First-principles data

VMnAl₂ in #123 (biaxial ε∥ = -3%, (001) plane) was studied in r²SCAN (remark: doubtful), where its orbital magnetic moment of the most magnetic element equals 0.016 μB, its E_strained − E_unstrained equals 23.52 meV atom⁻¹ and its average in-plane stress (tensile positive) equals -9.598 GPa.
Within SCAN, ScB₃N₄ in #215 (P4̄3m atomic arrangement) is found to have a median energy of optical transitions of 8.880 eV.